Q: What does rigid-ion Morse (force field) give for Mg2Sc3AlO8 in R-3m?
A: The bulk modulus K is 169 GPa.